chlorine incorporated in place of oxygen in a low-density amorphous InGaZnO4 network (mass density 5.24 g/cm³), at an O site originally bonded to Ga at 1.86 Å, Ga at 1.90 Å, Zn at 2.03 Å, Zn at 2.27 Å
functional: HSE06
remark: a learned potential made the glass; not checked against measurements; one site in one model
reaction energy of filling the O vacancy (negative if favourable) (from ½Cl2, charge 0 when empty and +1 when filled, Fermi level at the conduction band minimum): -1.99 eV
reaction energy of filling the O vacancy (negative if favourable) (from ½Cl2, charge +2 when empty and +1 when filled, Fermi level at the conduction band minimum): -1.59 eV

Cl on O's site in amorphous In-Ga oxide (In:Ga = 3:1), at an O site originally bonded to In at 2.06 Å, In at 2.07 Å, In at 2.10 Å
functional: HSE06
remark: a learned potential made the glass; not checked against measurements; one site in one model
reaction energy of filling the O vacancy (negative if favourable) (from ½Cl2, charge 0 when empty and +1 when filled, Fermi level at the conduction band minimum): -1.84 eV
reaction energy of filling the O vacancy (negative if favourable) (from ½Cl2, charge +2 when empty and +1 when filled, Fermi level at the conduction band minimum): -1.19 eV